Simulation summary

When Ti3TaO [Pm-3m] is calculated with N12, the Poisson's ratio (Hill) is 0.350, the longitudinal wave velocity of the polycrystalline aggregate is 5.636 km/s, the polycrystalline transverse sound velocity is 2.706 km/s and the Debye temperature (elastic) is 375.6 K.

When V2MoFe [Fm-3m] is calculated with PBEsol, the Poisson's ratio (Hill) is 0.295, the longitudinal wave velocity of the polycrystalline aggregate is 6.982 km/s, the polycrystalline transverse sound velocity is 3.765 km/s and the Debye temperature (elastic) is 537.5 K.

When LaYGa2Ge2 [P-3m1] is calculated with PET-OMat-S (machine-learned potential), the Poisson's ratio (Hill) is 0.226, the longitudinal wave velocity of the polycrystalline aggregate is 4.297 km/s, the polycrystalline transverse sound velocity is 2.557 km/s and the Debye temperature (elastic) is 297.7 K.

When Cs3NaS [Pm-3m] is calculated with SOGGA, the Poisson's ratio (Hill) is 0.274, the longitudinal wave velocity of the polycrystalline aggregate is 2.395 km/s, the polycrystalline transverse sound velocity is 1.336 km/s and the Debye temperature (elastic) is 112.5 K.